Calculated properties

crystal; symmetry; functional; remark; result
RuSc3Si3; No. 12; r2SCAN meta-GGA; -; elastic stiffness constant C46 -1.8 GPa
Ca4Cu2Al3; C2/m; r2SCAN meta-GGA; -; "elastic stiffness constant C11 44.3 GPa; elastic stiffness constant C12 36.8 GPa; elastic stiffness constant C13 16.4 GPa; elastic stiffness constant C22 82.3 GPa; elastic stiffness constant C23 27.7 GPa; elastic stiffness constant C33 56.7 GPa"
Sr4CaF10; I4/m; r2SCAN meta-GGA; -; "elastic stiffness constant C11 130 GPa; elastic stiffness constant C12 51.3 GPa; elastic stiffness constant C13 48.3 GPa; elastic stiffness constant C33 134 GPa; elastic stiffness constant C44 32.1 GPa; elastic stiffness constant C66 36.1 GPa"
Mn2La2Si2N; No. 12; r2SCAN meta-GGA; -; "elastic stiffness constant C44 77.8 GPa; elastic stiffness constant C55 53.5 GPa; elastic stiffness constant C66 61.6 GPa; elastic stiffness constant C15 3.2 GPa; elastic stiffness constant C25 -9.2 GPa; elastic stiffness constant C35 -22.2 GPa"
Sn3Au2Sr3; No. 63; r2SCAN meta-GGA; -; "elastic stiffness constant C11 102 GPa; elastic stiffness constant C12 31.0 GPa; elastic stiffness constant C13 36.6 GPa; elastic stiffness constant C22 85.7 GPa; elastic stiffness constant C23 26.6 GPa; elastic stiffness constant C33 82.0 GPa"
AlIn4S6; No. 9; r2SCAN+rVV10; -; "elastic stiffness constant C11 51.8 GPa; elastic stiffness constant C12 31.1 GPa; elastic stiffness constant C13 24.9 GPa; elastic stiffness constant C22 43.1 GPa; elastic stiffness constant C23 22.9 GPa; elastic stiffness constant C33 63.9 GPa"
FeAs2O; No. 26; r2SCAN+rVV10; elastically unstable; "elastic stiffness constant C11 148 GPa; elastic stiffness constant C12 18.9 GPa; elastic stiffness constant C13 52.1 GPa; elastic stiffness constant C22 31.6 GPa; elastic stiffness constant C23 20.5 GPa; elastic stiffness constant C33 106 GPa"
K6Fe2O5; Cm; r2SCAN+U; -; elastic stiffness constant C46 7.0 GPa
InZr3N; No. 167; r2SCAN meta-GGA; elastically unstable; "elastic stiffness constant C11 136 GPa; elastic stiffness constant C12 182 GPa; elastic stiffness constant C13 117 GPa; elastic stiffness constant C33 216 GPa; elastic stiffness constant C44 31.4 GPa; elastic stiffness constant C14 17.2 GPa"
Mn5Co2Sr9O21; No. 15; r2SCAN+U; -; elastic stiffness constant C46 -2.5 GPa
BiPd6La; No. 123; r2SCAN meta-GGA; -; "elastic stiffness constant C11 177 GPa; elastic stiffness constant C12 99.3 GPa; elastic stiffness constant C13 108 GPa; elastic stiffness constant C33 172 GPa; elastic stiffness constant C44 51.8 GPa; elastic stiffness constant C66 40.7 GPa"
BaCl2·H2O; Pnma; r2SCAN meta-GGA; -; "elastic stiffness constant C11 47.9 GPa; elastic stiffness constant C12 24.2 GPa; elastic stiffness constant C13 21.7 GPa; elastic stiffness constant C22 51.1 GPa; elastic stiffness constant C23 20.7 GPa; elastic stiffness constant C33 43.6 GPa"
GaIn2Sr6; No. 69; r2SCAN meta-GGA; -; "elastic stiffness constant C44 15.1 GPa; elastic stiffness constant C55 13.2 GPa; elastic stiffness constant C66 15.3 GPa"
RbHIF7; No. 2; r2SCAN meta-GGA; -; "elastic stiffness constant C11 26.2 GPa; elastic stiffness constant C12 10.8 GPa; elastic stiffness constant C13 12.9 GPa; elastic stiffness constant C22 29.9 GPa; elastic stiffness constant C23 12.1 GPa; elastic stiffness constant C33 28.8 GPa"
C6H8Cl2CuN4; No. 2; r2SCAN+rVV10; -; "elastic stiffness constant C44 16.2 GPa; elastic stiffness constant C55 7.6 GPa; elastic stiffness constant C66 4.8 GPa; elastic stiffness constant C14 -2.9 GPa; elastic stiffness constant C15 -1.1 GPa; elastic stiffness constant C16 0.5 GPa"
PdCoSb4; No. 10; r2SCAN meta-GGA; -; "elastic stiffness constant C44 42.8 GPa; elastic stiffness constant C55 78.1 GPa; elastic stiffness constant C66 68.6 GPa; elastic stiffness constant C15 -7.9 GPa; elastic stiffness constant C25 -7.2 GPa; elastic stiffness constant C35 6.7 GPa"
Ru3LaBa4O12; No. 12; r2SCAN meta-GGA; -; "elastic stiffness constant C11 169 GPa; elastic stiffness constant C12 67.0 GPa; elastic stiffness constant C13 84.5 GPa; elastic stiffness constant C22 173 GPa; elastic stiffness constant C23 82.9 GPa; elastic stiffness constant C33 173 GPa"
α-NaOH; No. 63; r2SCAN+rVV10; elastically unstable; "elastic stiffness constant C11 96.4 GPa; elastic stiffness constant C12 11.1 GPa; elastic stiffness constant C13 27.3 GPa; elastic stiffness constant C22 39.6 GPa; elastic stiffness constant C23 12.3 GPa; elastic stiffness constant C33 98.4 GPa"
Ir4PrB4; No. 86; r2SCAN meta-GGA; -; "elastic stiffness constant C11 342 GPa; elastic stiffness constant C12 177 GPa; elastic stiffness constant C13 191 GPa; elastic stiffness constant C33 420 GPa; elastic stiffness constant C44 89.5 GPa; elastic stiffness constant C66 94.9 GPa"
GaIn4CoY; No. 123; r2SCAN meta-GGA; -; "elastic stiffness constant C11 146 GPa; elastic stiffness constant C12 40.3 GPa; elastic stiffness constant C13 49.8 GPa; elastic stiffness constant C33 136 GPa; elastic stiffness constant C44 40.1 GPa; elastic stiffness constant C66 43.2 GPa"
ScHfRhIr; F-43m; r2SCAN meta-GGA; -; "elastic stiffness constant C11 192 GPa; elastic stiffness constant C12 182 GPa; elastic stiffness constant C44 71.6 GPa"
InAuSrBa; No. 38; r2SCAN meta-GGA; -; "elastic stiffness constant C11 48.1 GPa; elastic stiffness constant C12 21.9 GPa; elastic stiffness constant C13 17.2 GPa; elastic stiffness constant C22 34.8 GPa; elastic stiffness constant C23 20.7 GPa; elastic stiffness constant C33 30.4 GPa"
Na2ZnSi2O6; C2/c; r2SCAN meta-GGA; -; elastic stiffness constant C46 11.2 GPa
LaPS4; No. 11; r2SCAN+rVV10; -; "elastic stiffness constant C11 61.4 GPa; elastic stiffness constant C12 21.9 GPa; elastic stiffness constant C13 20.1 GPa; elastic stiffness constant C22 71.9 GPa; elastic stiffness constant C23 9.8 GPa; elastic stiffness constant C33 19.9 GPa"